First-principles data

[rev-vdW-DF2] BuPO3H2 adsorbed on bare Mo(110), 0.65 intact molecules per nm²: length of the shortest adsorbate-to-surface O-Mo bond = 2.25 Å
[r2SCAN+rVV10] adsorbed RuO4 on a bare β-Mo2N (001) surface, 0.69 intact molecules per nm² (remark: partly dissociated, with a bond stretched by over 18%; the surface is metastable, as it has a lower form): length of the shortest adsorbate-to-surface O-Mo bond = 1.81 Å, largest change in ruthenium-oxygen bond length on adsorption = 0.317 Å